Calculated properties

Q: What does HSE06-D3(BJ)//r2SCAN+rVV10 give for the reaction Ga* + CH3OH(g) → Ga(OCH3)* + H* (on O) at a top Ga atom (originally bonded to 3 O) on bare beta-Ga$_2$O$_3$(010) (1.37 nm² cell) (remark: not checked against measurements; the surface is metastable, as it has a lower form)?
A: The reaction energy of the ligand's uptake is -2.82 eV.

Q: What does r2SCAN+rVV10 give for the reaction HfCl2* + F* + HCl(g) → HfCl3* + HF(g) at a top Hf atom (originally bonded to 6 F) on amorphous HfOF$_2$ (1.39 nm² cell) (remark: not checked against measurements; one site of one small amorphous model)?
A: The reaction energy of the ligand's uptake is 0.31 eV.

Task: estimate the rev-vdW-DF2//r2SCAN+rVV10 result for the reaction Hf* + F* + Ga(NMe2)3(g) → Hf(NMe2)* + GaF(NMe2)2(g) at a top Hf atom (originally bonded to 5 F and 1 O) on amorphous HfO$_2$ surface with an F coverage of 6.7 nm⁻² (1.19 nm² cell) (remark: not checked against measurements; one patch of a glass that a learned potential made; the surface is metastable, as it has a lower form).
Answer: reaction energy of the ligand's uptake 0.06 eV

Q: What does HSE06-D3(BJ)//r2SCAN+rVV10 give for the reaction Ti(acac)* + Hacac(g) → Ti(acac)2* + H* (on O) at a top Ti atom (originally bonded to 5 O) on clean anatase TiO$_2$(101) (1.55 nm² cell) (remark: not checked against measurements; a state may be metastable)?
A: The reaction energy of the ligand's uptake is -1.01 eV.

Task: estimate the HSE06-D3(BJ)//r2SCAN+rVV10 result for the reaction Al(PMe3)* + PMe3(g) → Al(PMe3)2* at a top Al atom (originally bonded to 2 O and 2 F) on amorphous Al$_2$O$_3$ surface with an F coverage of 7.2 nm⁻² (1.11 nm² cell) (remark: not checked against measurements; a state may be metastable; crowded by its periodic images; one patch of a glass that a learned potential made; the surface is metastable, as it has a lower form).
Answer: reaction energy of the ligand's uptake -0.24 eV

Task: estimate the r2SCAN+rVV10 result for the reaction Sn* + NH3(g) → Sn(NH3)* at a top Sn atom (originally bonded to 6 F) on SnF$_4$(001) slab (1.65 nm² cell) (remark: not checked against measurements).
Answer: reaction energy of the ligand's uptake -1.49 eV

Task: estimate the ωB97M-V//r2SCAN+rVV10 result for the reaction Zr(CH3)3* + F* + Al(CH3)3(g) → Zr(CH3)4* + AlF(CH3)2(g) at the added Zr atom (originally bonded to 6 F) on β-ZrF$_4$(100) bearing one additional ZrF$_4$ unit (1.54 nm² cell) (remark: not checked against measurements).
Answer: reaction energy of the ligand's uptake 0.76 eV

Task: estimate the RPBE//r2SCAN+rVV10 result for the reaction Hf(OCH3)* + F* + Si(CH3)3(OCH3)(g) → Hf(OCH3)2* + SiF(CH3)3(g) at a top Hf atom (originally bonded to already come out onto the surface, 6.3 Å from its site, and has 6 F) on fluorinated m-HfO$_2$($\bar{1}$11), F areal density 18.3 × 10¹⁴ cm⁻² (in a rebuilt form of the surface, 1.31 nm² cell) (remark: not checked against measurements; includes a rearrangement of the surface; the surface has many rebuilt forms, and lower ones may exist; the surface is metastable, as it has a lower form).
Answer: reaction energy of the ligand's uptake 0.09 eV